We ran ωB97X-D3(BJ) on the transition state for the gas-phase ligand-exchange reaction SiF4 + Zn(C2H5)2 → SiF3CH2CH3 + Zn(C2H5)F (on the S = 0 spin surface) and found that its length of the developing zinc–fluorine bond is 2.32 angstrom and its Zn–F Mayer bond order (forming bond) is 0.14.